First-principles data

| Compound | Symmetry | System | Method | Result | observed |
|---|---|---|---|---|---|
| melilite-type Ba2FeGe2O7 | - | - | PBE+U | unit-cell edge length a 8.586 Å; c-axis lattice parameter 5.566 Å | a = 8.475, c = 5.496 Å (melilite type, X-ray diffraction) |
| lanthanum yttrium platinum silicide (LaYPt4Si4) | No. 65 | +1% [100] uniaxial strain | DFT-r2SCAN | unit-cell edge length a 6.114 Å; cell length b 9.921 Å; c-axis lattice parameter 6.006 Å; crystal density 10.22 g/cm³; mean distance to the closest neighbouring atom 2.584 Å; min. Pt–1NN distance 2.406 Å | - |
| sodium chromium vanadium oxide (Na2CrV3O8) | No. 1 | - | PBE+U | unit-cell edge length a 5.988 Å; cell length b 5.994 Å; c-axis lattice parameter 6.351 Å | - |
| C14 ZrOs2 | - | (0001) in-plane biaxial strain of -1.2% | DFT-r2SCAN | unit-cell edge length a 5.137 Å; c-axis lattice parameter 8.684 Å; crystal density 15.79 g/cm³; mean distance to the closest neighbouring atom 2.692 Å; min. Zr–1NN distance 3.015 Å; maximum distance from Zr to its first-shell neighbors 3.194 Å | unstrained ZrOs2 (C14, P63/mmc): a = 5.219, c = 8.538 Å |
| samarium titanium aluminum oxide (Sm2TiAlO6) | No. 123 | at 4.5 GPa | DFT-PBE | unit-cell edge length a 3.831 Å; c-axis lattice parameter 7.608 Å; crystal density 7.011 g/cm³; mean distance to the closest neighbouring atom 2.043 Å | - |
| Ag-In compound Ag3In4 | No. 38 | - | DFT-r2SCAN | unit-cell edge length a 3.413 Å; cell length b 4.700 Å; c-axis lattice parameter 18.99 Å; crystal density 8.538 g/cm³; mean distance to the closest neighbouring atom 2.927 Å | - |
| Pd-Ni compound Pd3Ni4 | No. 160 | treated as non-magnetic | DFT-PBEsol | unit-cell edge length a 2.623 Å; c-axis lattice parameter 43.44 Å; crystal density 10.66 g/cm³; mean distance to the closest neighbouring atom 2.509 Å | - |
| AuGaNCl | No. 160 | - | DFT-r2SCAN | unit-cell edge length a 3.212 Å; c-axis lattice parameter 20.75 Å; crystal density 8.494 g/cm³; mean distance to the closest neighbouring atom 2.371 Å | - |
| nickel bismuth vanadium oxide (Ni2BiVO6) | No. 63 | - | PBE+U | unit-cell edge length a 7.929 Å; cell length b 12.40 Å; c-axis lattice parameter 5.487 Å | - |
| cesium nickel chloride (CsNiCl3) | No. 194 | -1.2% [0001] uniaxial strain | DFT-r2SCAN | unit-cell edge length a 7.230 Å; c-axis lattice parameter 5.857 Å; crystal density 3.732 g/cm³; mean distance to the closest neighbouring atom 2.647 Å; min. Cl–1NN distance 2.404 Å; maximum distance from Cl to its first-shell neighbors 2.404 Å | unstrained CsNiCl3 (hexagonal, P63/mmc): a = 7.18, c = 5.93 Å |
| CaHgOS | No. 186 | (0001) in-plane biaxial strain of -0.8% | DFT-r2SCAN | unit-cell edge length a 3.821 Å; c-axis lattice parameter 12.46 Å; crystal density 6.089 g/cm³; mean distance to the closest neighbouring atom 2.302 Å; min. S–1NN distance 2.593 Å; maximum distance from S to its first-shell neighbors 2.593 Å | - |
| magnesium zinc oxide (MgZn5O6) | No. 156 | - | DFT-PBEsol | unit-cell edge length a 3.241 Å; c-axis lattice parameter 15.56 Å; crystal density 5.246 g/cm³; mean distance to the closest neighbouring atom 1.970 Å | - |
| cubic BAs | No. 216 | at 3 GPa | DFT-PBEsol | unit-cell edge length a 4.744 Å; crystal density 5.333 g/cm³; mean distance to the closest neighbouring atom 2.054 Å; mean bond length between the B site and its 4 nearest neighbours 2.054 Å | BAs (F-43m) at ambient pressure: density 5.22 g/cm³; BAs (cubic, F-43m) at ambient pressure: a = 4.777 Å (298 K) |
| MgCdTe2 | R3m | - | DFT-PBE | unit-cell edge length a 4.636 Å; c-axis lattice parameter 22.63 Å; crystal density 4.635 g/cm³; mean distance to the closest neighbouring atom 2.827 Å | - |
| ordered WSe1.25Te0.75 | No. 8 | - | PBE+D3(BJ) | unit-cell edge length a 27.04 Å; cell length b 3.360 Å; c-axis lattice parameter 5.814 Å; crystal density 9.741 g/cm³; mean distance to the closest neighbouring atom 2.585 Å; lattice angle β of the conventional cell 102.4 deg | - |
| Mn-Fe-Ni compound Mn2FeNi | No. 123 | -1.5% [110] uniaxial strain | DFT-PBE | unit-cell edge length a 2.852 Å; c-axis lattice parameter 11.55 Å; crystal density 7.935 g/cm³; mean distance to the closest neighbouring atom 2.458 Å; min. Ni–1NN distance 2.497 Å; maximum distance from Ni to its first-shell neighbors 2.520 Å | - |
| In7P5As2 | R3m | +1.5% biaxial strain in the (0001) plane | DFT-PBE | unit-cell edge length a 4.324 Å; c-axis lattice parameter 72.44 Å; crystal density 4.706 g/cm³; mean distance to the closest neighbouring atom 2.605 Å; min. As–1NN distance 2.660 Å; maximum distance from As to its first-shell neighbors 2.677 Å | - |
| AlB3N2P2 | P3m1 | - | PBE+D3(BJ) | unit-cell edge length a 2.702 Å; c-axis lattice parameter 12.28 Å; crystal density 3.194 g/cm³; mean distance to the closest neighbouring atom 1.733 Å; min. B–1NN distance 1.547 Å; maximum distance from B to its first-shell neighbors 1.641 Å | - |
| sodium zinc fluoride (NaZnF3) | No. 63 | at 16 GPa | DFT-PBE | unit-cell edge length a 2.958 Å; cell length b 9.488 Å; c-axis lattice parameter 7.254 Å; crystal density 4.744 g/cm³; mean distance to the closest neighbouring atom 2.033 Å; mean bond length between the Na site and its 6 nearest neighbours 2.251 Å | - |
| ordered CdS0.8Se0.2 | No. 8 | (010) in-plane biaxial strain of +2% | DFT-r2SCAN | unit-cell edge length a 14.20 Å; cell length b 4.114 Å; c-axis lattice parameter 10.48 Å; crystal density 4.797 g/cm³; mean distance to the closest neighbouring atom 2.575 Å; min. Se–1NN distance 2.653 Å | - |
| WMoS4 | P-6m2 | at 0.5 GPa | PBE+D3(BJ) | unit-cell edge length a 3.146 Å; c-axis lattice parameter 12.02 Å; crystal density 6.574 g/cm³; mean distance to the closest neighbouring atom 2.401 Å; min. Mo–1NN distance 2.397 Å; maximum distance from Mo to its first-shell neighbors 2.397 Å | - |
| ordered Sn0.5Ge0.25Si0.25O2 | No. 65 | - | DFT-PBE | unit-cell edge length a 6.428 Å; cell length b 6.566 Å; c-axis lattice parameter 6.071 Å; crystal density 6.041 g/cm³; mean distance to the closest neighbouring atom 1.881 Å; min. Sn–1NN distance 2.044 Å | - |
| ε-Ag3Sn | - | - | DFT-PBEsol | unit-cell edge length a 4.769 Å; cell length b 5.919 Å; c-axis lattice parameter 5.146 Å; crystal density 10.11 g/cm³; mean distance to the closest neighbouring atom 2.921 Å; min. Sn–1NN distance 2.935 Å | a = 2.99, c = 4.81 Å (on the paper's own axes), density 9.93 g/cm³ (Cu3Ti type (oP8)) |
| PbGe5 | P21 | -2% biaxial strain in the (001) plane | DFT-PBEsol | unit-cell edge length a 5.926 Å; cell length b 5.953 Å; c-axis lattice parameter 7.503 Å; crystal density 7.157 g/cm³; mean distance to the closest neighbouring atom 2.523 Å; min. Pb–1NN distance 2.779 Å | - |